{"compound": "4H-SiC", "space_group": "P63mc", "system": "Ge on Si's site next to O on C's site, 4H polytype, charge +1, spin 1/2, on the hexagonal site of C and the quasi-cubic site of Si, about Cs symmetry, nucleus: Si with 4 C at 1.87 to 1.89 Å, 2.96 Å from the atom with the most spin, mean of 2 alike", "method": "HSE06 hybrid DFT", "net spin on the atom (in its Voronoi cell) [electrons]": 0.025, "net s spin on the atom (in its PAW sphere) [electrons]": 0.004, "net p spin on the atom (in its PAW sphere) [electrons]": 0.004, "net d spin on the atom (in its PAW sphere) [electrons]": 0.006}
{"compound": "m-HfO₂", "system": "nearest-neighbor W_Hf–Sr_Hf pair, charge +1, spin 1/2, about C1 symmetry, nucleus: Hf with 7 O at 2.01 to 2.49 Å, 2.03 Å from the atom with the most spin", "method": "DD-PBE0 on HSE06 geometries", "remark": "this charge is never the stable one", "net spin on the atom (in its Voronoi cell) [electrons]": -0.015}